We ran r2SCAN+rVV10 on (Zn, Mo)-codoped w-GaN with Zn on 25% and Mo on 8.33% of cation sites (σ = 0, Ga$_{32}$Zn$_{12}$Mo$_4$N$_{48}$ SQS (one configuration), lowest path found for P reversal of 48 f.u., no constraint on the path) (remark: an electronic state is unsure) and found that its average volume per cation in the transition-state structure is 23.98 Å^3 and its c/a ratio at the transition state is 1.642.
When polar orthorhombic (Pca21) ZrO2 with Sn on 6.25% of the cation sites ((001) film at +2% biaxial strain, one quasi-random Zr30Sn2O64 cell, lowest unconstrained path found for polarization reversal in 32 formula units) is calculated with r2SCAN+rVV10, the average volume per cation in the transition-state structure is 35.10 Å^3 and the calculated band-gap energy (at the transition state) is 4.3 eV.
We ran r2SCAN+rVV10 on co-substituted antipolar Pbca-ZrO$_2$ with La at a cation fraction of 6.25% and H at an anion fraction of 3.12% (zero stress, one Zr$_{30}$La$_2$O$_{62}$H$_2$ special quasirandom structure (SQS)) and found that its volume per cation is 34.25 Å^3.
We ran r2SCAN+rVV10 on polar o-Hf$_{0.5}$Zr$_{0.5}$O$_2$ with 18.8% of the cations replaced by Cr and 4.69% of the O sites left vacant as compensation (fully relaxed, one Hf$_{13}$Zr$_{13}$Cr$_6$O$_{61}$ SQS, uniform shift-across (SA) switching path through Pbcm, O passing through the cation planes) (remark: an electronic state is unsure) and found that its average volume per cation in the transition-state structure is 31.95 Å^3 and its calculated band-gap energy (at the transition state) is 1.5 eV.
When the antipolar Pbca phase of HfO$_2$ with Si and Ce substituted on 3.12% and 3.12% of the cation sites, respectively (zero stress, one Hf$_{30}$SiCeO$_{64}$ special quasirandom structure (SQS)) is calculated with r2SCAN+rVV10, the volume per cation is 32.94 Å^3.
We ran r2SCAN+rVV10 on wurtzite Zn0.67Mg0.33O with Ca on 16.7% of the cation sites (stress-free, one quasi-random Zn24Mg16Ca8O48 cell, lowest unconstrained path found for polarization reversal in 48 formula units) and found that its average volume per cation in the transition-state structure is 24.08 Å^3, its c/a ratio at the transition state is 1.327 and its calculated band-gap energy (at the transition state) is 2.4 eV.
When ZB GaN containing 37.5% magnesium and 12.5% tungsten (cation basis) (zero stress, one Ga$_{24}$Mg$_{18}$W$_6$N$_{48}$ special quasirandom structure (SQS)) is calculated with r2SCAN+rVV10, the volume per cation is 24.52 Å^3.
We ran r2SCAN+rVV10 on Se-substituted polar orthorhombic Hf$_{0.5}$Zr$_{0.5}$O$_2$ (Pca2_1) with Se on 3.12% of the anion sites (fully relaxed, one Hf$_{16}$Zr$_{16}$O$_{62}$Se$_2$ SQS, uniform shift-across (SA) switching path through Pbcm, O passing through the cation planes) and found that its average volume per cation in the transition-state structure is 33.76 Å^3 and its calculated band-gap energy (at the transition state) is 2.5 eV.
We ran r2SCAN+rVV10 on Li+Ta co-substituted rocksalt GaN (cation-site fractions: 12.5% Li, 12.5% Ta) (zero stress, one Ga$_{36}$Li$_6$Ta$_6$N$_{48}$ special quasirandom structure (SQS)) and found that its volume per cation is 19.23 Å^3.
When wurtzite-type Zn$_{0.67}$Mg$_{0.33}$O substituted with lithium on 4.17% of the cation sites and compensating oxygen vacancies on 2.08% of the oxygen sites (σ = 0, Zn$_{30}$Mg$_{16}$Li$_2$O$_{47}$ SQS (one configuration), lowest path found for P reversal of 48 f.u., no constraint on the path) is calculated with r2SCAN+rVV10, the average volume per cation in the transition-state structure is 22.62 Å^3, the c/a ratio at the transition state is 1.350 and the calculated band-gap energy (at the transition state) is 2.0 eV.
We ran r2SCAN+rVV10 on polar orthorhombic (Pca21) Hf0.5Zr0.5O2 with Ti on 12.5% of the cation sites (clamped to the polar phase's (111) plane at 0% biaxial strain, in its own lowest orientation, one quasi-random Hf14Zr14Ti4O64 cell) and found that its volume per cation is 32.92 Å^3 and its σ$_∥$ (mean in-plane stress, tensile positive) is -0.2 GPa.
When rock salt Al0.75Sc0.25N with Ca on 4.17% of the cation sites and Hf on 4.17% of the cation sites (stress-free, one quasi-random Al32Sc12Hf2Ca2N48 cell) is calculated with r2SCAN+rVV10, the volume per cation is 18.96 Å^3.
When antipolar orthorhombic (Pbca) Hf$_{0.25}$Zr$_{0.75}$O$_2$ doped with 12.5 cat.% Y, charge-compensated by oxygen vacancies on 3.12% of the O sites (zero stress, one Zr$_{21}$Hf$_7$Y$_4$O$_{62}$ special quasirandom structure (SQS)) is calculated with r2SCAN+rVV10, the volume per cation is 34.28 Å^3.
We ran r2SCAN+rVV10 on (Mg, Ge)-codoped w-AlN with Mg on 25% and Ge on 25% of cation sites (zero stress, one Al$_{24}$Mg$_{12}$Ge$_{12}$N$_{48}$ SQS supercell, coherent switching path through the planar layered-hexagonal structure) and found that its average volume per cation in the transition-state structure is 20.79 Å^3, its c/a ratio at the transition state is 1.277 and its calculated band-gap energy (at the transition state) is 1.5 eV.
When (Sr, Zr)-codoped w-AlN with Sr on 4.17% and Zr on 4.17% of cation sites (zero stress, one Al$_{44}$Sr$_2$Zr$_2$N$_{48}$ SQS supercell, coherent switching path through the planar layered-hexagonal structure) is calculated with r2SCAN+rVV10, the average volume per cation in the transition-state structure is 20.66 Å^3, the c/a ratio at the transition state is 1.283 and the calculated band-gap energy (at the transition state) is 2.7 eV.
We ran r2SCAN+rVV10 on planar-constrained hexagonal h-AlN with 8.33% of the cations replaced by Ca and 8.33% by Ti (wz (0001) in-plane lattice, ε$_∥$ = -3%, 1 SQS, Al$_{40}$Ca$_4$Ti$_4$N$_{48}$) and found that its volume per cation is 19.54 Å^3, its ratio of the c to the a lattice parameter is 1.538 and its σ$_∥$ (mean in-plane stress, tensile positive) is -47.9 GPa.
When the antipolar Pbca phase of ZrO$_2$ with Mg and W substituted on 6.25% and 6.25% of the cation sites, respectively (zero stress, one Zr$_{28}$Mg$_2$W$_2$O$_{64}$ special quasirandom structure (SQS)) is calculated with r2SCAN+rVV10, the volume per cation is 33.23 Å^3.
When zinc- and oxygen-doped cubic rocksalt Al$_{0.67}$Sc$_{0.33}$N (8.33% of cation sites and 8.33% of anion sites, respectively) (zero stress, one Al$_{28}$Sc$_{16}$Zn$_4$N$_{44}$O$_4$ special quasirandom structure (SQS)) is calculated with r2SCAN+rVV10, the volume per cation is 18.99 Å^3.
When (Ca, Hf)-codoped w-Al$_{0.75}$Sc$_{0.25}$N with Ca on 8.33% and Hf on 8.33% of cation sites (zero stress, one Al$_{28}$Sc$_{12}$Hf$_4$Ca$_4$N$_{48}$ SQS supercell, coherent switching path through the planar layered-hexagonal structure) is calculated with r2SCAN+rVV10, the average volume per cation in the transition-state structure is 23.12 Å^3, the c/a ratio at the transition state is 1.272 and the calculated band-gap energy (at the transition state) is 1.9 eV.
When polar orthorhombic (Pca21) Hf0.5Zr0.5O2 with Lu on 6.25% of the cation sites and compensating vacancies on 1.56% of the O sites ((111) film at +2% biaxial strain, one quasi-random Hf15Zr15Lu2O63 cell, uniform polarization reversal with oxygen crossing the cation planes, through Pbcm) is calculated with r2SCAN+rVV10, the average volume per cation in the transition-state structure is 33.97 Å^3 and the calculated band-gap energy (at the transition state) is 3.9 eV.
We ran r2SCAN+rVV10 on polar o-Hf$_{0.5}$Zr$_{0.5}$O$_2$ with 6.25% of the cations replaced by Mg and 3.12% of the O sites left vacant as compensation ((111)-oriented film at 0% epitaxial strain, biaxial, one Hf$_{15}$Zr$_{15}$Mg$_2$O$_{62}$ special quasirandom structure, uniform switching through the Pbcm phase, oxygen ions passing through the cation planes) and found that its average volume per cation in the transition-state structure is 33.09 Å^3 and its calculated band-gap energy (at the transition state) is 3.8 eV.
We ran r2SCAN+rVV10 on polar orthorhombic (Pca21) Hf$_{0.5}$Zr$_{0.5}$O$_2$ with La on 12.5% of the cation sites and W on 6.25% of the cation sites (zero stress, single Hf$_{13}$Zr$_{13}$La$_4$W$_2$O$_{64}$ SQS, homogeneous polarization switching via the tetragonal phase) and found that its average volume per cation in the transition-state structure is 35.44 Å^3 and its calculated band-gap energy (at the transition state) is 2.9 eV.
We ran r2SCAN+rVV10 on polar o-HfO$_2$ with 6.25% of the cations replaced by Ba and 3.12% of the O sites left vacant as compensation ((001) thin film, -2% epitaxial strain, one Hf$_{30}$Ba$_2$O$_{62}$ SQS supercell, lowest unconstrained path found for ferroelectric switching of 32 f.u.) and found that its average volume per cation in the transition-state structure is 32.85 Å^3 and its calculated band-gap energy (at the transition state) is 4.3 eV.
We ran r2SCAN+rVV10 on Zn$_{0.67}$Mg$_{0.33}$O (wurtzite), Sc content 4.17% of cation sites, compensating cation vacancies 2.08% of cation sites (zero stress, one Zn$_{29}$Mg$_{16}$Sc$_2$O$_{48}$ SQS supercell, coherent switching path through the planar layered-hexagonal structure) and found that its average volume per cation in the transition-state structure is 22.75 Å^3, its c/a ratio at the transition state is 1.349 and its calculated band-gap energy (at the transition state) is 2.1 eV.
When polar o-HfO$_2$ with 3.12% of the cations replaced by Be and 1.56% of the O sites left vacant as compensation (+2% biaxial strain relative to the polar phase's (111) plane, lowest-energy orientation for this phase, one Hf$_{31}$BeO$_{63}$ SQS cell) is calculated with r2SCAN+rVV10, the volume per cation is 33.87 Å^3 and the σ$_∥$ (mean in-plane stress, tensile positive) is 5.5 GPa.
We ran r2SCAN+rVV10 on antipolar orthorhombic (Pbca) Hf0.5Zr0.5O2 with Sc on 12.5% of the cation sites and W on 6.25% of the cation sites (stress-free, one quasi-random Hf13Zr13Sc4W2O64 cell) and found that its volume per cation is 32.94 Å^3.
When rock-salt ZnO with 8.33% of the cations replaced by Li and 4.17% of the O atoms removed for charge neutrality (zero stress, one Zn$_{44}$Li$_4$O$_{46}$ special quasirandom structure (SQS)) is calculated with r2SCAN+rVV10, the volume per cation is 19.14 Å^3.
We ran r2SCAN+rVV10 on polar o-ZrO$_2$ with 6.25% of the cations replaced by Nd and 1.56% of the O sites left vacant as compensation ((001) film, biaxial strain ε = -2%, one quasi-random cation arrangement in a Zr$_{30}$Nd$_2$O$_{63}$ cell) and found that its volume per cation is 33.55 Å^3, its avg. polar displacement of anions vs. ideal fluorite lattice sites is 0.291 Å and its σ$_∥$ (mean in-plane stress, tensile positive) is -9.0 GPa.
When planar-constrained hexagonal h-GaN with 8.33% of the cations replaced by Zn and 8.33% by Hf (wz (0001) in-plane lattice, ε$_∥$ = 0%, 1 SQS, Ga$_{40}$Zn$_4$Hf$_4$N$_{48}$) is calculated with r2SCAN+rVV10, the volume per cation is 22.48 Å^3, the ratio of the c to the a lattice parameter is 1.555 and the σ$_∥$ (mean in-plane stress, tensile positive) is -17.7 GPa.
We ran r2SCAN+rVV10 on Lu-doped monoclinic HfO$_2$ (P21/c) with Lu on 6.25% of cation sites and charge-compensating vacancies on 1.56% of O sites (+2% biaxial strain relative to the polar phase's (001) plane, lowest-energy orientation for this phase, one Hf$_{30}$Lu$_2$O$_{63}$ SQS cell) and found that its volume per cation is 34.65 Å^3 and its σ$_∥$ (mean in-plane stress, tensile positive) is -0.1 GPa.
We ran r2SCAN+rVV10 on tetragonal (P42/nmc) HfO2 with Y on 3.12% of the cation sites and H on 1.56% of the anion sites (stress-free, one quasi-random Hf31YO63H cell) and found that its volume per cation is 33.07 Å^3.
When AlN (wurtzite), Zr content 6.25% of cation sites, compensating cation vacancies 2.08% of cation sites ((0001) thin film, +3% epitaxial strain, one Al$_{44}$Zr$_3$N$_{48}$ SQS supercell, lowest unconstrained path found for ferroelectric switching of 48 f.u.) is calculated with r2SCAN+rVV10, the average volume per cation in the transition-state structure is 21.99 Å^3, the c/a ratio at the transition state is 1.488 and the calculated band-gap energy (at the transition state) is 2.9 eV.